Q: What does r2SCAN-D4//ωB97X-D3(BJ) give for gaseous SnMe3(OSiMe3) (name: trimethyl(trimethylsiloxo)tin) (remark: not checked against measurements)?
A: The IE_v is 8.61 eV and the adiabatic ionization potential is 8.32 eV.

Q: What does CCSD(T)//ωB97X-D3(BJ) give for gaseous GeHCl (name: chlorogermylene)?
A: The IE_v is 9.72 eV.

Q: What does B2GP-PLYP-D3(BJ)//ωB97X-D3(BJ) give for gaseous SnCl2(NH2) (name: amidodichlorotin) (remark: not checked against measurements)?
A: The IE_v is 8.80 eV, the adiabatic ionization potential is 8.01 eV, the EA_vert is 2.60 eV, the AEA is 3.42 eV and the vertical detachment energy (VDE) of the anion is 4.12 eV.

Task: estimate the ωB97M-V//ωB97X-D3(BJ) result for gaseous Lu(OH)3 (name: trihydroxolutetium) (remark: not checked against measurements).
Answer: IE_v 10.45 eV, adiabatic ionization potential 9.82 eV, EA_vert 0.06 eV, AEA 0.36 eV and vertical detachment energy (VDE) of the anion 0.56 eV